Simulation summary

According to DFT-PBEsol, Ga₃In₄As₄Sb₃ in R3m, No. 160 has a volume of 28 Å³/atom.
At the r2SCAN+SOC level, AuCu₂GaTe₄ in Amm2, No. 38 (remark: doubtful: it includes the strain energy of another functional's geometry) shows an energy relative to the I-42m order of -7.035 meV/atom.
At the DFT-PBEsol level, LaPtIn₄Ga₂ in P4/mmm, No. 123 (+1.5% (001) biaxial strain) shows a volume of 23 Å³/atom.
According to AM05, ZnGa2SnO6 in R3 has a hole mass (harmonic mean over directions) of 2.015 m_e.
According to DFT (LDA), ScAl₆BN₈ in P3m1, No. 156 has a calculated smallest direct gap of 2.933 eV.
According to r2SCAN+rVV10, CsRbMgCrH6 in P3m1 (spins ferromagnetic) has an energy of formation of -0.3 eV/atom.
At the DFT (LDA) level, PbCd4S3Se2 in C2/m (remark: doubtful: it includes the strain energy of another functional's geometry) shows an energy of formation of -0.6 eV/atom.
According to BEEF-vdW, SiSn in I4̄, No. 82 (+0.8% (001) biaxial strain) has a calculated band gap of 0.4 eV.
At the DFT-HSE06 level, CuS in P63/mmc shows a calculated band gap of 0.0 eV.
According to DFT-r2SCAN, Cu₂CdSiSe₄ in I4̄2m, No. 121 has a median energy of the optical transitions of 4.560 eV.
At the DFT-PBEsol level, Ti₂BiAs in R3̄m, No. 166 (in the Zr₂BiAs lattice) shows an elastic Debye temperature of 228.1 K.
According to DFT-r2SCAN, Co4ZnIn3 in P4/mmm has an energy of formation of 0.2 eV/atom.
According to rev-vdW-DF2, CaZnAsI in R-3m (+1.8% shear strain between [1-100] and [0001]) has a mean electron mass of 0.12 m_e.
According to DFT-PBEsol, Pb5Zn2Se3Te4 in Imm2 has a volume of 28 Å³/atom.
According to DFT-HSE06, YLuTa₂O₈ in I4̄, No. 82 has a calculated band gap of 6.0 eV.
At the DFT-PBEsol level, Ba3Sr3Zn2CdSn3 in Imm2 shows an energy of formation of -0.5 eV/atom.